Formula	System	Functional	Remark	Initial-state Ga 1s binding-energy shift (relative to its element's mean in the defect-free film) [eV]	Initial-state Ga 1s binding-energy shift (relative to the same atom without the defect) [eV]
low-density a-InGaZnO<sub>4</sub> model with ρ = 5.24 g·cm⁻³	Ga atom (bonded to 5 O; to 4 O without the defect; 2.76 Å from the defect) at an O vacancy holding one H (charge -1; as H on metal; the missing O was bonded to 2 In and 1 Zn; nearest metals In at 1.5 Å, In at 1.8 Å, Zn at 2.1 Å, Ga at 3.3 Å and Zn at 3.5 Å)	r²SCAN	not checked against measurements; a learned potential made the glass; it may ionize in a larger cell; metals trap two of the electrons, and in HSE06 such forms are almost never as stable as charge +1; without the cell's charged background, about 0.2 eV higher per unit of positive charge; with the core hole its sign may differ	-0.02	-0.03
Ga-Zn-O in the amorphous phase (Ga:Zn at. ratio 5:1)	Ga atom (bonded to 5 O; 3.61 Å from the defect) at interstitial H (charge +1; as a hydroxyl; nearest metals Ga at 2.4 Å, Ga at 2.4 Å, Ga at 2.8 Å, Ga at 3.0 Å and Ga at 3.1 Å)	r²SCAN	not checked against measurements; a learned potential made the glass; without the cell's charged background, about 0.2 eV higher per unit of positive charge; with the core hole its sign may differ	0.04	0.00